First-principles data

derived from r2SCAN and from the RPA on formation and cohesion (on r2SCAN's orbitals) run on TaVO3F4 (P3m1, trigonal) finished: discrepancy in energy of formation between the random-phase approximation and the exchange-correlation functional = 0.24 eV/atom
derived from r2SCAN and from the RPA on formation and cohesion (on r2SCAN's orbitals) run on CrTaO4F3 (Cc, monoclinic) finished: discrepancy in energy of formation between the random-phase approximation and the exchange-correlation functional = 0.19 eV/atom